DFT results

When Pd_Ni in cubic NiAl (Pm-3m) is calculated with RPBE (remark: not checked against measurements), the formation energy above that of the most favorable Pd site, at the Ni-rich extreme where the formation energy of a native defect falls to zero is 0.07 eV, the formation energy above that of the most favorable Pd site, at the Al-rich extreme where the formation energy of a native defect falls to zero is 0.00 eV and the relative formation energy of Pd (most stable site = 0) at chemical potentials midway between the two limits is 0.00 eV.